Crystal  Symmetry  System  Method  Remark  Result
fluorite-type cobalt disilicide  Fm-3m  substitutional Fe on the Co site (Fe$_{\mathrm{Co}}$)  DFT (PBEsol)  not checked against measurements  isotropic principal value of the elastic dipole (positive if it expands the crystal) 0.8 eV
B in place of one Nb atom 2.2 Å below the Nb(110) surface  -  -  rev-vdW-DF2  this method missed its lab check on pure metals  substitution energy (B taken from gaseous BH3 minus 3/2 H2, Nb returned to solid Nb) -0.04 eV; segregation energy (from the like site 4.6 Å deep, negative if this site is favored) -0.19 eV
amorphous gallium zinc oxide with an atomic Ga:Zn ratio of 2:1  -  O atom (bonded to 2 Ga and 2 Zn; 3.77 Å from the defect) at interstitial H (charge +1; as a hydroxyl; nearest metals Ga at 2.4 Å, Zn at 2.5 Å, Zn at 2.5 Å, Ga at 2.7 Å and Ga at 2.8 Å)  r2SCAN meta-GGA  such values missed their lab check; a learned potential made the glass; the sign means little, as η is near 1  quadrupole coupling C_Q of ¹⁷O -2.39 MHz; field-gradient asymmetry η 0.95
loss of one H atom from adsorbed CH$_{2}$CC to the Rh(211) surface, leaving CHCC* and H*  -  -  optB88-vdW//rev-vdW-DF2  not checked against measurements  reaction energy (each species adsorbed separately) 0.35 eV
Si(100)-(2×1) with the dangling bond of every dimer atom saturated by one H  -  C atom (in C4F5; bonded to 2 C and F) of reacted hexafluorobutadiene (split into C4F5 (on Si) and F (on Si)), adsorbate coverage of 0.85 per nm²  PBEsol ΔSCF on r²SCAN+rVV10 geometries  not checked against measurements; other products may be lower  core-level C 1s binding-energy shift (relative to C bonded to 2 C and F in gaseous C4F6) -2.08 eV
free-standing 2H-WS$_{2}$ monolayer containing Fe_W beside V_S  -  -  HSE06 hybrid DFT  such values missed their lab check  transition level above valence band (-1/-2) 2.41 eV; transition level below conduction band (-1/-2) -0.05 eV; transition level relative to the vacuum level (-1/-2) -3.70 eV
reaction MoH(Cp)* → Mo(Cp)* + H* on Mo/N-terminated β-Mo2N(001)  -  -  harmonic transition-state theory on rev-vdW-DF2  this method missed its lab check on barriers  log10 of the forward rate constant in s⁻¹ (200 °C) 7.3; log10 of the forward rate constant in s⁻¹ (300 °C) 8.5; log10 of the forward rate constant in s⁻¹ (400 °C) 9.3; log10 of the backward rate constant in s⁻¹ (300 °C, per site at unit coverages) 10.6
amorphous Al$_{2}$O$_{3}$ surface bearing 7.2 OH groups per nm²  -  reaction C4H4N* + H2 → pyrrole + H* at a full inhibitor layer of pyrrole (bound by pyrrole + OH* → C4H4N* + H2O; 2.7 per nm²), 1.11 nm² surface unit cell, gas-phase pressure of 10 Pa  transition-state theory on rev-vdW-DF2//r²SCAN+rVV10  r2SCAN+rVV10 missed its lab check on layers' densities and losses; a higher saddle may lie on the way; one patch of a glass that a learned potential made; the slab has a lower form  Arrhenius activation energy of the reaction from the adsorbed state (250 °C) 1.76 eV; log10 of the rate constant of the reaction from the adsorbed state in s⁻¹ (250 °C) -6.0; log10 of the reverse rate constant in s⁻¹ (250 °C) 5.6; log10 of the reaction probability per collision (250 °C) -19.6
titanium nitride  Fm-3m  (001)[110] shear loading, all other σ$_{ij}$ = 0  r2SCAN meta-GGA  -  distance between the Ti-N neighbours that the load stretches most (at 0% shear strain) 2.116 Å; distance between the Ti-N neighbours that the load stretches most (at 1.4% shear strain) 2.116 Å; distance between the Ti-N neighbours that the load stretches most (at 3.5% shear strain) 2.118 Å; distance between the Ti-N neighbours that the load stretches most (at 7% shear strain) 2.124 Å; distance between the Ti-N neighbours that the load stretches most (at 10.5% shear strain) 2.134 Å; distance between the Ti-N neighbours that the load stretches most (at 14% shear strain) 2.150 Å
dissociative electron capture by gaseous ZrCl$_{3}$(OSiH$_{3}$) to form the ZrCl$_{3}$⁻ anion and neutral SiH$_{3}$O  -  -  PBE0-D3(BJ)//ωB97X-D3(BJ)  not checked against measurements; a ground state's spin is unsure  thermochemical threshold energy at 0 K 4.25 eV
LuOs$_{2}$Si$_{2}$  I4/mmm  -  DFT (PBEsol)  not checked against measurements  Fermi surface area summed over both spins 27.4 Å⁻²; mean Fermi velocity 5.53 ×10⁵ m/s; density of states at the Fermi level 0.522 states/(eV atom)
silicon carbide  F-43m  B_Si at the (111) extrinsic stacking fault, net charge -1 e  HSE06 on r²SCAN geometries  not checked against measurements  segregation energy (on the site nearest the fault plane, negative if bound, from the side of the polar fault on which the guest's energy is lower) 0.113 eV; segregation energy (on the lowest site near the fault, negative if bound, from the side of the polar fault on which the guest's energy is lower) 0.012 eV
Ru cluster with 2 atoms on θ-TaN(0001), the next N sites being fully occupied by NH  -  non-reacted adsorption configuration  DFT (PBEsol)  the same calculation in r2SCAN+rVV10 missed its lab check; rests on an intact structure that is metastable against reacting with the surface; an idealized termination; the flat form isn't level  energy of the heaped or upright form less the flat-lying form -0.46 eV
gaseous ZrOCl2⁺  -  doublet, cation of: dichlorooxozirconium  ωB97X-D3(BJ)  -  Hirshfeld charge on the Zr atom 1.15 e; Hirshfeld charge on the O atom -0.12 e; Hirshfeld charge on each Cl atom -0.01 e; Hirshfeld spin population on the Zr atom 0.02; Hirshfeld spin population on the O atom 0.92; Hirshfeld spin population on each Cl atom 0.03
antipolar orthorhombic (Pbca) HfO2 with W on 6.25% of the cation sites and compensating vacancies on 3.12% of the cation sites  -  stress-free, one quasi-random Hf29W2O64 cell  DFT-LDA  not checked against measurements  energy relative to the polar Pca21 phase -13.3 meV per formula unit
amorphous HfO$_{2}$ surface bearing 6.7 OH groups per nm²  -  reaction [C4H9O3P]H* + Hf(NMe2)4 → [C4H9O3P]Hf(NMe2)3* + HNMe2 (Hf(NMe2)4 = tetrakis(dimethylamido)hafnium) at a full inhibitor layer of butylphosphonic acid (bound by BuPO3H2 + OH* → PC4H10O3* + H2O; 3.3 per nm²), less one molecule per cell,, cell footprint 1.19 nm²  ωB97M-V//r²SCAN+rVV10  not checked against measurements; from a constrained structure, not a true saddle; one patch of a glass that a learned potential made; the top may be a constrained point on the way into the layer; the true top may be higher  transition-state energy (relative to the separated reactants) -0.64 eV; activation barrier (from the adsorbed state) 0.44 eV
oxygen vacancy near the interface between nitrided SiO$_{2}$ and the polar faces of 4H-SiC  -  d = 2.3 Å into a-SiO$_{2}$ from interface #2, 4H-SiC(000-1) (C face)/SiO$_{2}$ (nitrided), site CN = 2 (to Si)  HSE06 hybrid DFT  one site in one model; shallow levels aren't counted  stable charge with the Fermi level at the VBM of 4H-SiC 2 e; stable charge with the Fermi level at the CBM of 4H-SiC 0.00 e
Ru  P63/mmc  interstitial B at the I1 stacking fault on (0001)  r2SCAN meta-GGA  not checked against measurements  segregation energy (on the lowest site in the fault, negative if bound) -0.854 eV
gaseous MoO2Cl(NH2)  -  name: amidochlorodioxomolybdenum  ωB97M-V//ωB97X-D3(BJ)  -  change in the cation's energy on relaxing from the neutral's geometry -0.55 eV
adsorbed Al(C5H7O2)Cl$_{2}$ on the mixed Al–Rh-terminated (110) facet of RhAl  -  acac: acetylacetonate  detailed balance with unit sticking on rev-vdW-DF2  this method missed its lab check on binding energies  log10 of the desorption rate constant in s⁻¹ (200 °C) 3.1; log10 of the desorption rate constant in s⁻¹ (300 °C) 6.1; log10 of the desorption rate constant in s⁻¹ (400 °C) 8.2
TiTaN$_{2}$  I4$_{1}$/amd  Mo$_{\mathrm{i}}$ diffusion, alloy with an ordered atomic arrangement  HSE06 on r²SCAN geometries  not checked against measurements; a hybrid on so coarse a k-mesh is unreliable in a metal  migration barrier (along [100]) 1.61 eV
Si3Ge (P-4m2) with Bi on 2.08% of the Si sites (7.5×10²⁰ cm⁻³)  -  ordered alloy, periodic array of neutral dopants, site beside 2 Si and 2 Ge, at the undoped r2SCAN lattice, site symmetry mm2, no spin-orbit coupling  HSE06 on r²SCAN geometries  this method missed its lab check; another form is close in energy, and other methods may prefer it  optical effective mass along c (undoped host with as many electrons in rigid bands) 0.414 m_e; optical effective mass perpendicular to c (undoped host with as many electrons in rigid bands) 0.443 m_e
short-circuited TiN(111)/Pca2_1-Hf$_{0.5}$Zr$_{0.5}$O$_{2}$(001)/TiN(111) heterostructure with each electrode terminated by its Ti plane  -  8 cation planes thick, ordered alloy, rock-salt TiN strained to fit the film, abrupt single-domain model, polarization counted from cubic fluorite, with 1/2 F added for each outermost cation at its top interface  PBEsol on r²SCAN+rVV10 geometries  not checked against measurements; sensitive to spin; such voltages were far off in lab checks, mostly with the wrong sign  built-in voltage (top electron barrier minus bottom, at zero displacement field) -0.07 V
GeSi$_{3}$  P-4m2  substitutional As on the Si site (As$_{\mathrm{Si}}$), ordered alloy, Wyckoff position 2g with 2 Si and 2 Ge neighbors at an average distance of 2.38 Å  r2SCAN meta-GGA  may be far off, from a poor partition  Bader charge of the As atom (defect charge +1) -0.81 e
Mo$_{2}$IrB$_{2}$  Pnnm  r²SCAN geometry, c < a < b setting  r²SCAN + Boltzmann transport with a constant mean free path  this method missed its lab check; the mean Hall coefficient's sign depends on the scattering that is assumed; the bands' parts of the mean Hall coefficient nearly cancel, so unequal scattering could change even its sign  ordinary weak-field Hall coefficient at 295 K (negative if electron-like) (field along a) -2.63 ×10⁻¹⁰ m³/C; ordinary weak-field Hall coefficient at 295 K (negative if electron-like) (field along b) -0.958 ×10⁻¹⁰ m³/C; ordinary weak-field Hall coefficient at 295 K (negative if electron-like) (field along c) 3.71 ×10⁻¹⁰ m³/C; ordinary weak-field Hall coefficient at 295 K (negative if electron-like) (averaged over directions) 0.041 ×10⁻¹⁰ m³/C
osmium  P6$_{3}$/mmc  unsupported (0001) film with a thickness of 0.22 nm, made, 1 ML thick  PBEsol on rescaled r²SCAN geometries  the relaxation wasn't fully converged; functionals differ widely on its moments  density of states at the Fermi level 1.84 states/(eV atom)
antipolar Pbca-HfO$_{2}$ with 12.5% of the host cations replaced by aluminum and 3.12% of the oxygen sites left vacant to compensate  -  cell and ions relaxed to zero stress, single Hf$_{28}$Al$_{4}$O$_{62}$ SQS cell  r²SCAN+rVV10  -  mean Bader charge of Al 2.59 e; mean Bader charge of Hf 2.72 e; mean Bader charge of O -1.40 e
amorphous Ta$_{2}$O$_{5}$ surface bearing 4.7 OH groups per nm²  -  reaction [C5H7O2]* + MoCl5 → Cl* + [C5H7O2]MoCl4* at a full inhibitor layer of acetylacetone (enol) (bound by Hacac + OH* → C5H7O2* + H2O; 3.1 per nm²), less one molecule per cell,, 1.27 nm² surface unit cell, gas-phase pressure of 10 Pa  transition-state theory on optB88-vdW//r²SCAN+rVV10  not checked against measurements; in the adsorbed product the ligand only bridges to the surface; one patch of a glass that a learned potential made; the product can fall back, so it assumes a further step that takes 1 s; the slab has a lower form; with estimated vibrations  log10 of the net rate per site in s⁻¹, ignoring competing reactions (250 °C) -5.6; log10 of the net rate per site in s⁻¹, ignoring competing reactions (400 °C) -6.1; log10 of the net rate per site in s⁻¹, ignoring competing reactions (550 °C) -7.3
otherwise clean (110)-oriented In$_{0.5}$Ga$_{0.5}$P surface  -  reaction CH3* + H* → CH4(g) (recombinative desorption) at two bonded surface atoms (Ga-CH3 and P-H), cell cross-section 1.36 nm² parallel to the surface  ωB97M-V//r²SCAN+rVV10  r2SCAN+rVV10 missed its lab check on barriers; a higher saddle may lie on the way; one random arrangement of the alloy  activation barrier 2.02 eV; reverse barrier (from the adsorbed products) 2.11 eV
amorphous In-Ga-Zn oxide (In:Ga:Zn = 1:2:1)  -  O atom (of a hydroxyl; neighbours Zn at 1.99 Å (which has 4 O), Zn at 2.02 Å (4 O), Zn at 2.14 Å (4 O); H at 0.966 Å; 0.97 Å from the defect) at interstitial H (charge -1; as a hydroxyl; nearest metals Zn at 2.5 Å, Zn at 2.5 Å, Zn at 2.5 Å, Ga at 3.2 Å and Ga at 3.2 Å)  HSE06 ΔSCF on r²SCAN geometries  a learned potential made the glass; metals trap two of the electrons, and in HSE06 such forms are almost never as stable as charge +1; includes a lasting rearrangement of the glass; without the cell's charged background, about 0.2 eV higher per unit of positive charge  core-level O 1s binding-energy shift (relative to its element's mean in the defect-free film) 1.62 eV
a (001) superlattice of rutile TiO2 and SnO2  -  2 and 2 cation planes in turn, stress-free  HSE06 on r²SCAN+rVV10 geometries  not checked against measurements  energy relative to 0.5 rutile TiO2 + 0.5 rutile SnO2 109.9 meV per formula unit
amorphous SiO$_{2}$ surface bearing 4.1 OH groups per nm²  -  reaction O-H* + Mo(C6H6)2 → O-Mo(C6H6)(C6H6·H)* at a full inhibitor layer of bis(dimethylamino)dimethylsilane (bound by SiMe2(NMe2)2 + H* → SiC4H12N* + C2H7N; 2.1 per nm²), less one molecule per cell,, cell footprint 1.45 nm²  optB88-vdW//r²SCAN+rVV10  not checked against measurements; a structure isn't fully relaxed; one patch of a glass that a learned potential made; the reference layer relaxed to a lower form; the slab has a lower form  reaction energy (from the separated reactants to the adsorbed products) -0.73 eV